Simulation summary

AgCuAu2Sn2 intermetallic (space group Cmcm, No. 63) by LAK -> N(E) within ~0.4 eV of EF 0.309 states/eV per atom
Ru3Ga intermetallic (space group P63/mmc, No. 194) by DFT (PBE) -> N(E) within ~0.4 eV of EF 1.293 states/eV per atom
TiTa2MoSi8 (space group Pmm2) by DFT (PBEsol) -> N(E) within ~0.4 eV of EF 0.453 states/eV per atom
hafnium zirconium titanium nitride (HfZr2Ti2N5) (space group R3m, No. 160) by PW91 -> N(E) within ~0.4 eV of EF 0.357 states/eV per atom